wurtzite AlN with Sc on 41.7% of the cation sites, (0001) film at +1% biaxial strain, one quasi-random Al28Sc20N48 cell, lowest unconstrained path found for polarization reversal in 48 formula units by r2SCAN+rVV10 (remark: not checked against measurements) => switching barrier 45.0 meV per formula unit
interstitial F in a stack of monoclinic HfO2(010) between TiN(001) electrodes with 3.7 extra O per nm², 2.6 Å from the electrode's outer plane at interface 1, 9.4×10¹³ per cm² by DFT-PBEsol (remark: one site in one model; includes a wider rearrangement of the stack; not checked against measurements) => formation energy at the electrode's Fermi level (against F2 molecules) -3.01 eV
isolated neutral Nb–Ir atom pair, lowest electronic state found, relative to the separate atoms by scalar-relativistic LDA (remark: not checked against measurements) => interaction energy (0.35 Å apart) 10551.9 eV, interaction energy (0.4 Å apart) 7241.9 eV, interaction energy (0.45 Å apart) 5057.1 eV, interaction energy (0.5 Å apart) 3572.2 eV, interaction energy (0.6 Å apart) 1912.9 eV, interaction energy (0.7 Å apart) 1099.0 eV
amorphous phase of In-Ga-Zn-O with 4:2:3 cation stoichiometry, Zn atom (with a share of the trapped electrons; neighbours O at 1.86, 2.00 and 2.21 Å; nearest metal In at 2.60 Å; 1.64 Å from the defect) at an O vacancy holding one H (charge -1; as H on metal; the missing O was bonded to 1 In, 1 Ga and 2 Zn; nearest metals Zn at 1.6 Å, In at 2.0 Å, In at 2.2 Å, Zn at 2.3 Å and Ga at 3.0 Å) by DFT-r2SCAN (remark: not checked against measurements; a learned potential made the glass; it may ionize in a larger cell; metals trap two of the electrons, and in HSE06 such forms are almost never as stable as charge +1; without the cell's charged background, about 0.2 eV higher per unit of positive charge; with the core hole its sign may differ) => initial-state Zn 1s binding-energy shift (relative to its element's mean in the defect-free film) 0.99 eV, initial-state Zn 1s binding-energy shift (relative to the same atom without the defect) 0.91 eV
C2(ads) on RhAl(110) with Al/Rh termination by rev-vdW-DF2 (remark: this method missed its lab check) => formation energy (against CH4(g) and H2(g)) 3.74 eV
non-crystalline SiO2 of normal mass density from a bond-switching simulation, one NH3 molecule, at one cell's bottleneck, in a ring of 9 Si and 9 O atoms, centred 2.46 Å from the nearest atom of the undisturbed glass, closest contact H to O 2.33 Å, at the transition state by r2SCAN+rVV10 (remark: the glass is a bond-switching model) => harmonic wavenumber of the guest with the glass held still (7th highest mode) 400 cm-1, harmonic wavenumber of the guest with the glass held still (8th highest mode) 270 cm-1, harmonic wavenumber of the guest with the glass held still (9th highest mode) 240 cm-1, harmonic wavenumber of the guest with the glass held still (10th highest mode) 220 cm-1, harmonic wavenumber of the guest with the glass held still (11th highest mode) 190 cm-1
(001)-oriented polar orthorhombic Hf0.5Zr0.5O2 (space group Pca2_1) between short-circuited titanium-terminated TiN(111) electrodes, 8 cation planes thick, ordered alloy, rock-salt TiN strained to fit the film, abrupt single-domain model, polarization counted from cubic fluorite, with 1 O removed for each outermost cation at its top interface, polarized toward the top interface by HSE06 band edges on the r2SCAN+rVV10 line-up (remark: this method missed its lab check; a band edge is near the Fermi level in r2SCAN+rVV10, so carriers may spill into the film) => electron barrier (interface that the polarization points away from) 1.25 eV, electron barrier (interface that the polarization points toward) 0.58 eV, hole barrier (interface that the polarization points away from) 4.49 eV, hole barrier (interface that the polarization points toward) 5.16 eV
Si(100)-(2×1), with one NH2 and one H on each dimer, and every NH2 on the same side of the row, reaction NH2* + aniline → NHPh* + NH3, 1.18 nm² cell by rev-vdW-DF2//r2SCAN+rVV10 (remark: not checked against measurements) => reaction energy (from the separated reactants to the adsorbed products) -0.53 eV, reaction energy (from the separated reactants to the separated products) -0.20 eV, desorption energy of the gaseous product 0.33 eV
gaseous Te(NMe2)(OH), name: (dimethylamido)(hydroxo)tellurium by B2GP-PLYP-D3(BJ)//ωB97X-D3(BJ) (remark: not checked against measurements) => vertical ionization energy 8.10 eV, adiabatic ionization energy 7.47 eV, adiabatic electron affinity 0.67 eV, anion vertical detachment energy 1.87 eV
β-Si3N4 in P63/m, As on Si's site, charge -1, As relaxed off the site, like an interstitial beside a vacancy, no free-carrier scattering, 1e20 defects/cm³ by r2SCAN + T-matrix and Boltzmann transport (remark: this method missed its lab check on dopants that give free carriers; the defect's scattering is probably a little low; this method makes the pure crystal's conductivity far too high) => mean phonon-defect scattering rate (2 THz) 1.2 ns⁻¹, mean phonon-defect scattering rate (3 THz) 12 ns⁻¹, mean phonon-defect scattering rate (4 THz) 80 ns⁻¹, mean phonon-defect scattering rate (6 THz) 160 ns⁻¹, mean phonon-defect scattering rate (8 THz) 170 ns⁻¹, mean phonon-defect scattering rate (12 THz) 140 ns⁻¹
gas-phase dissociative ionization e⁻ + GaF3(py) → GaF2(py) + F⁺ + 2 e⁻, py: pyridine by B2GP-PLYP-D3(BJ)//ωB97X-D3(BJ) (remark: not checked against measurements) => thermochemical threshold energy at 0 K 23.07 eV
gaseous RuCpEt(CO), name: carbonyl(cyclopentadienyl)(ethyl)ruthenium by ωB97M-V//ωB97X-D3(BJ) => Ru 4d share of the orbital emptied by vertical ionization 77 %, C 2p share of the orbital emptied by vertical ionization 14 %, root-mean-square radius of the orbital emptied by vertical ionization 1.4 Å
the reaction CH2C* → CH2* + C* on Si-terminated Mo5Si3(110) by harmonic transition-state theory on rev-vdW-DF2 (remark: this method missed its lab check on barriers; the barrier may be too low, as DFT didn't follow the whole path) => log10 of the forward rate constant in s⁻¹ (200 °C) -4.1, log10 of the forward rate constant in s⁻¹ (300 °C) -1.1, log10 of the forward rate constant in s⁻¹ (400 °C) 1.0, log10 of the backward rate constant in s⁻¹ (300 °C, per site at unit coverages) 5.4
Cl at the Σ5 (210)[001] symmetric tilt grain boundary in fcc Cu, one solute atom per 0.86 nm² by DFT-PBEsol (remark: only its sign in r2SCAN was checked against measurements) => Rice-Wang change in the work of separation per solute atom (negative if embrittling) (solute at its most stable site on either fracture surface) -2.82 eV
GaAs (F-43m) with Si on 3.12% of the Ga sites (6.9×10²⁰ cm⁻³), periodic array of neutral dopants, at the undoped r2SCAN lattice, no spin-orbit coupling by TASK on r2SCAN geometries (remark: not checked against measurements) => shift on doping of the lowest level into which the conduction band edge splits -0.123 eV, spectral weight of the lowest level into which the conduction band edge splits 88 %, shift on doping of the second-lowest level into which the conduction band edge splits 0.198 eV, spectral weight of the second-lowest level into which the conduction band edge splits 11 %
free-standing (-111) slab of monoclinic (P21/c) Hf0.5Zr0.5O2 with 6 cation layers, Hf and Zr in alternate planes, bare, doped with 1 Sr for Hf and 1 O vacancy per 44 Å² cell, dopants in the outermost cation layer by r2SCAN on r2SCAN+rVV10 geometries (remark: not checked against measurements) => solution energy (taking up rock-salt SrO and giving off monoclinic HfO2) -0.892 eV per Sr, change on doping in the vacuum-level step (face near the dopants minus far face) -1.29 eV